When CH4N2Se (Pmc21) is calculated with HSE06+D3, the calculated energy band gap is 4.03 eV.
We ran PET-MAD-S 1.6+D3(BJ) (machine-learned potential) on MgCdHg2Te4 (No. 121) and found that its wavenumber of the lowest-lying optical phonon at the Brillouin zone centre (negative if imaginary) is 22.60 cm⁻¹.
We ran GGA-PBEsol on FeCoCd (P3m1) (on the lattice of FeCoIn) and found that its calculated energy band gap is 0.00 eV.
We ran optPBE-vdW on Mg3Pt2Sn2 (No. 166) and found that its E_f is -0.54 eV per atom.
When Na3CrO4 (I-42m) is calculated with DFT-LDA, the electronic DOS in a window of about ±0.2 eV centered on the Fermi energy is 0.558 states/eV per atom, the spin polarisation near the Fermi level is 100 % and the largest local magnetic moment (spin contribution) is 0.868 μ_B.
We ran rVV10 on C7H6As2 (No. 4) and found that its bulk modulus B is 12 GPa.
When Ca2PtCuAl4 (No. 38) (using the Ba2PtCuAl4 cell parameters) is calculated with HSEsol, the electronic DOS in a window of about ±0.2 eV centered on the Fermi energy is 0.405 states/eV per atom.
We ran B1WC on Mg4Sn2S3Te3 (No. 156) and found that its calculated minimum vertical band gap is 1.322 eV.